Zn2SnSiP4 in I-4 | HSE06+D3 | mean atomic volume 20.1 Å³/atom
Sr2GaIrAsO3 in P4/nmm | PBEsol | mean atomic volume 15.3 Å³/atom